| crystal | space group | case | functional | change in total supercell magnetisation on introducing a vacancy [Bohr magnetons] |
|---|---|---|---|---|
| Ca3HfZrO7 | P21 | neutral V_O center | r2SCAN | 0.00 |
| Cd2Zn5I12 | P21/m | neutral Cd vacancy | r2SCAN+rVV10 | 0.00 |
| Hg7SnP4Br6 | P213 | neutral V_Hg center | r2SCAN+rVV10 | 0.00 |
| TaNi13Pd2Al4 | P42/m | neutral V_Al center | r2SCAN | 2.37 |
| K3LiMgNiAs2S2 | P2221 | neutral S vacancy | r2SCAN | 0.00 |
| TiNiRh2 | P63/mmc | neutral Ti vacancy | r2SCAN | 0.79 |
| CuNb2O6 | Pbcn | neutral O vacancy | r2SCAN | 0.97 |
| CdInAsTe | Pmn21 | neutral V_Cd center | r2SCAN | 0.00 |
| delafossite CuGaO2 | R-3m | neutral V_O center | r2SCAN | 0.00 |
| Ca2MgCdAs2Te | R3m | neutral V_Te center | r2SCAN+rVV10 | 0.00 |
| Ba3Ge2Si2Te | I-42m | neutral V_Te center | r2SCAN+rVV10 | 0.16 |
| NaSr5Mn6O18 | Cmc21 | neutral V_O center | r2SCAN | -1.03 |
| Mo36N19 | Cm | neutral N vacancy | r2SCAN | 0.00 |
| Mo6Ni3GaN2 | P21 | neutral V_N center | r2SCAN | 0.00 |
| HfTi2VO6 | R3 | neutral v_O center | r2SCAN | 0.00 |
| LiCa2AsSe | P63/mmc | neutral V_Se center | r2SCAN+rVV10 | 0.00 |
| Hf12Mo4N15 | P4/mmm | neutral N vacancy | r2SCAN | 1.47 |
| BaMgSi | P4/nmm | neutral Mg vacancy | r2SCAN | 0.00 |
| Ni3Cu | I4/mmm | neutral V_Ni center | r2SCAN | -0.46 |
| BaZn2(AsO4)2 | P21/c | neutral V_O center | r2SCAN | 0.00 |
| Mn2GaO6 | Pnnm | neutral V_O center | r2SCAN | 0.53 |
| B5C3N4 | R-3m | neutral V_N center | r2SCAN | 0.00 |
| Y5Co4Ga3 | Pm | neutral V_Y center | r2SCAN | 0.85 |
| LaNiO2 | P4/mmm | neutral V_O center | r2SCAN | 0.85 |
| Sc4HfSiO4(AsO4)4 | I41/a | neutral V_O center | r2SCAN | 0.00 |
| FeAl(AsO4)2 | C2 | neutral V_O center | r2SCAN+U | 0.00 |
| Y7Co6Al5 | C2/m | neutral Y vacancy | r2SCAN | 0.23 |
| Fe3Pd13 | Amm2 | neutral V_Fe center | r2SCAN | -3.4 |
| Cs5LaBi4Te10 | Cmcm | neutral V_Te center | r2SCAN+rVV10 | 0.00 |
| RhZr2Te6 | R-3m | neutral V_Zr center | r2SCAN | 0.00 |
| CuIn2PS2 | I-4m2 | neutral Cu vacancy | r2SCAN | 0.00 |
| NiHf(BO3)2 | R-3 | neutral O vacancy | r2SCANh | 0.00 |